DFT results

dibismuth triselenide, 2D form, bilayer, 0° twist, Se atop Se / PBE+D3(BJ) / ionization energy 5.66 eV
InSe, sheet, two layers, turned 180°, Se over In / HSE06 / ionization energy 6.08 eV
ordered In0.5Ga0.5Se, 2D form, 2L, parallel, top-layer Se over bottom-layer In / LDA (remark: doubtful) / ionization energy 5.96 eV
molybdenum(IV) telluride, 2D form, bilayer, 180° twist, Te on top of Te / LDA / ionization energy 5.09 eV